DFT results

RuCoAl2 in Fm-3m by r2SCAN meta-GGA → energy of formation -0.6 eV/atom
Ti₄GeC₃ in #215 by GFN1-xTB (tight binding) → bulk modulus 107 GPa
TiSiO₄ in #65, on the lattice of SnSiO4 by DFT (PBEsol) (remark: without LO-TO splitting) → top optical phonon 753 cm-1
ordered W₀.₅Mo₀.₅O₃ in #74, +1% biaxial strain in the (100) plane by DFT (PBEsol) → energy relative to the unstrained cell 2.829 meV/atom, mean in-plane stress, positive in tension 3.839 GPa
NaTa₃O₈ in #59, -1.2% uniaxial strain along [010] by DFT (PBEsol) → lattice constant a 3.804 Å, lattice constant b 8.659 Å, lattice constant c 10.36 Å, density 6.752 g/cm³, mean distance to the nearest neighbour 1.904 Å, shortest distance from Ta to its first shell of neighbours 1.771 Å
WSbI in #187 by DFT-LDA → density of states within about 0.2 eV of the Fermi level 0.862 states/eV per atom
CdZn3S3Se in Cm, +1.6% biaxial strain in the (001) plane, other dimensions held by PBE0@PBE → calculated smallest direct gap 3.071 eV
Hf₂ZrS₅Se in #156, +0.75% biaxial strain in the (0001) plane by r2SCAN+D3(BJ) → volume 23 Å³/atom